First-principles data

Crystal, System, Theory, Remark, Result
"Ca and Zr co-doped wurtzite AlN (16.7% and 16.7% of cation sites, respectively)", "(0001) film, +1% biaxial strain, Al32Ca8Zr8N48 SQS cell, homogeneous polarization switching via the h-BN-like structure", HSE06 on r2SCAN+rVV10 geometries, not checked against measurements, switching barrier 248.9 meV per formula unit
In-substituted wurtzite GaN (16.7% cation-site substitution), "(0001) film, in-plane biaxial strain +3%, a single quasi-random Ga40In8N48 configuration, best (lowest) unconstrained path found for reversing P in 48 f.u.", HSE06 on r2SCAN+rVV10 geometries, not checked against measurements, switching barrier 95.1 meV per formula unit
O-doped wurtzite Al0.75Sc0.25N with O on 6.25% of anion sites and charge-compensating vacancies on 2.08% of cation sites, "(0001) film, in-plane biaxial strain 0%, a single quasi-random Al35Sc12N45O3 configuration, best (lowest) unconstrained path found for reversing P in 48 f.u.", DFT (r2SCAN), not checked against measurements, switching barrier 70.0 meV per formula unit
"vacancy-compensated 12.5 cation% La-doped HfO2 in the polar Pca21 structure (3.12% of O sites vacant, layer-by-layer dopant filling of adjoining cation planes stacked along a)", "polarization flipped uniformly in a stress-free Hf28La4O62 cell, polar layers and nonpolar spacers trading roles", DFT-PBEsol, not checked against measurements, "switching barrier 73.2 meV per formula unit; energy of the reversed state relative to the start, with the dopants left in place 47.3 meV per formula unit; spontaneous polarization (half the charge switched along c) 43.7 μC/cm²"
polar orthorhombic (Pca21) ZrO2 with Ca on 6.25% of the cation sites and Ta on 12.5% of the cation sites, "stress-free, one quasi-random Zr26Ta4Ca2O64 cell, uniform polarization reversal through the tetragonal structure", DFT (LDA), not checked against measurements, "switching barrier 34.7 meV per formula unit; energy of the reversed state relative to the start, with the dopants left in place -10.7 meV per formula unit; spontaneous polarization (half the charge switched along c) 54.6 μC/cm²"
"Zn and Hf co-doped wurtzite GaN (8.33% and 8.33% of cation sites, respectively)", "(0001) film, in-plane biaxial strain +2%, a single quasi-random Ga40Zn4Hf4N48 configuration, best (lowest) unconstrained path found for reversing P in 48 f.u.", HSE06 on r2SCAN+rVV10 geometries, not checked against measurements; a harder search found a lower structure, switching barrier 93.0 meV per formula unit
polar o-Hf0.5Zr0.5O2 co-doped with cation-site La (3.12%) and anion-site H (1.56%), "zero external stress, single Zr16Hf15LaO63H SQS cell, concerted ferroelectric switching by O migration across the cation layers via Pbcm", DFT (r2SCAN), not checked against measurements, "switching barrier 157.1 meV per formula unit; energy of the reversed state relative to the start, with the dopants left in place 1.0 meV per formula unit; spontaneous polarization (half the charge switched along c) 67.9 μC/cm²"
"Be and Si co-doped wurtzite GaN (16.7% and 16.7% of cation sites, respectively)", "stress-free, single Ga32Be8Si8N48 special quasirandom structure, lowest-barrier path found without constraints for polarization reversal in 48 formula units", DFT (r2SCAN), not checked against measurements, switching barrier 98.7 meV per formula unit
wurtzite AlN with Zn on 12.5% of the cation sites and Ge on 12.5% of the cation sites, "stress-free, one quasi-random Al36Zn6Ge6N48 cell, uniform polarization reversal through the layered hexagonal structure", HSE06 on r2SCAN+rVV10 geometries, not checked against measurements, switching barrier 296.3 meV per formula unit